Simulation summary

TaRu$_7$ (P$\bar{6}$m2) by linear response in r2SCAN → electron-phonon coupling λ in r2SCAN 0.74